DFT results

Calculations on V_N near the Si$_3$N$_4$/GaN(1$\bar{1}$00) interface (2.5 Å from interface 2 in a-Si$_3$N$_4$, coordinated by 3 Si) with HISS (remark: one site in one model; one charge is only metastable; the same calculation in HSE06 missed its lab check) yield a 0/-1 CTL relative to the GaN VBM of 4.19 eV.

With HSE06, we obtain for an Al vacancy near the interface of pseudomorphic Al$_{0.5}$Ga$_{0.5}$N on GaN(0001) (distance 4.1 Å into the Al$_{0.5}$Ga$_{0.5}$N from interface 1, Ga-face GaN(0001) against Al$_{0.5}$Ga$_{0.5}$N, site coordinated by 4 N) (remark: one site in one model; the defect moves or rebonds away from this site; not converged with the cell's size; this method missed its lab check) a +4/+3 CTL relative to the GaN VBM of 0.06 eV, a CTL (+4/+3) depth below the GaN CBM of 3.15 eV, a +4/+3 CTL relative to the Al$_{0.5}$Ga$_{0.5}$N VBM of 0.33 eV, a CTL (+4/+3) depth below the Al$_{0.5}$Ga$_{0.5}$N CBM of 3.81 eV, a +3/0 CTL relative to the GaN VBM of 0.86 eV and a CTL (+3/0) depth below the GaN CBM of 2.35 eV.